DFT results

tetragonal Ca6LaTe8 [I4/mmm], neutral vacancy on the Te sublattice (V_Te) (6-fold site), 30-atom simulation cell by r²SCAN → mean outward shift of the defect site's first shell of neighbours 0.186 Å, largest shift of a host atom 0.202 Å
tetragonal Pd8Au(100) surface [I4/mmm], thickness t = 12.4 Å by r²SCAN → mean distance to the nearest neighbour 2.722 Å, distance between the film's outermost nuclei 10.94 Å, shortest distance between two atoms 2.678 Å